DFT results

Task: estimate the r²SCAN on r²SCAN+rVV10 geometries result for a surface O atom (bonded to 2 Zr, and to Si of the adsorbate; 0.1 Å above the adsorbate-free surface's top heavy atom) beside reacted SiMe3(OMe) (split into C3H9Si (on O) and CH3O (on Zr)) on bare monoclinic ZrO2(-111) (coverage 0.75 per nm²) (remark: other products may be lower).
Answer: Bader charge of O (ground state) -1.51 e and Bader charge of O (with the core hole, counting its charge) -0.89 e

Q: What does r²SCAN on r²SCAN+rVV10 geometries give for an O atom (in CH4AlO; bonded to H and Al, and to Hf of the surface; accepting an H bond from O, donating an H bond to O) of the adsorbed product of the step O-AlMe2* + H2O → O-AlMe(OH)* + CH4 (earlier: AlMe3 monomer binds at O-H and loses Me as CH4) on OH-terminated amorphous HfO2 (6.7 OH nm⁻²) (coverage 0.84 per nm²) (remark: one small patch, and a learned potential made the glass; the product may have lower forms)?
A: The Bader charge of O (ground state) is -1.47 e, the Bader charge of O (with the core hole, counting its charge) is -0.88 e and the adsorbate's gain of Bader electrons with the core hole (which overstates the charge transfer) is 0.21.

Q: What does r²SCAN on r²SCAN+rVV10 geometries give for an O atom (in C4H10O2Sb; bonded to C and Sb; accepting an H bond from O) of the adsorbed product of the step O-H* + Sb(OEt)3 → O-Sb(OEt)2* + EtOH on (101)-oriented α-cristobalite SiO2 with a single-silanol surface concentration of 4.9 × 10¹⁴ cm⁻² (coverage 0.61 per nm²) (remark: the product may have lower forms)?
A: The Bader charge of O (ground state) is -1.19 e.

Task: estimate the r²SCAN result for a Ga(Al)-La(Al) pair in α-Al2O3 [R-3c] (charge -2).
Answer: Bader charge of O (one atom 1.6 Å from the defect's centre) -1.53 e, Bader charge of O (one atom 1.9 Å from the defect's centre) -1.66 e, Bader charge of O (one atom 2.2 Å from the defect's centre) -1.65 e, Bader charge of O (one atom 2.4 Å from the defect's centre) -1.68 e, Bader charge of Al (one atom 2.5 Å from the defect's centre) 2.52 e and Bader charge of O (mean over 2 atoms 2.8 Å from the defect's centre) -1.61 e